DFT-r2SCAN predicts that the (111) surface of Mn3Pt (P-4m2) (ending in Mn3Pt over Mn3Pt) has a scalar surface stress ½ Tr f (positive if tensile) of 1.2 N/m.
DFT-r2SCAN predicts that a (0001) slab of Ti4GeC3 (P63/mmc, no. 194) (Ti-terminated, with C beneath) has an E_vac − EF of 4.7 eV.
r2SCAN with HSE06 band edges gives Al on Si's site in gamma-Ca2SiO4 (Pnma) (remark: further charges may be stable) a (0/-) charge transition level above the VBM of 1.87 eV and a (0/-) charge transition level below the CBM of 4.06 eV.
DFT-r2SCAN gives a (10-10) slab of barium iridium oxide BaIr2O6 (P-31m, no. 162) (terminated by a half layer of BaO2, with Ir beneath) a Δz of surface Ba (positive away from the slab center) of -0.24 angstrom and a Δz of surface O (positive away from the slab center) of -0.01 angstrom.